Calculated properties

Cs4OF (space group C2/m)
functional: r2SCAN+rVV10
E_f: -1.59 eV per atom